Computed values

Task: estimate the DFT-r2SCAN result for a (110) slab of cubic boron nitride (5.1 Å thick film).
Answer: EA 3.54 eV
Experiment gives BN (cubic, F-43m) an electron affinity of -0.3 eV.

Q: What does DFT-PBEsol give for a thin film exposing the (101) face of MoNi (approximately 11 Å thick, {111} in cubic notation)?
A: The workfunction is 4.98 eV.

Task: estimate the HSE06@PBE result for an atomically thin sheet of trigonal PbBrI (space group P3m1) (2-layer stack).
Answer: computed minimum direct energy gap 3.310 eV

Q: What does PBE0@PBE give for an atomically thin sheet of monoclinic Hf<sub>3</sub>S<sub>4</sub>Se<sub>2</sub> (space group Cm) (1-layer-thick film)?
A: The EA is 4.40 eV.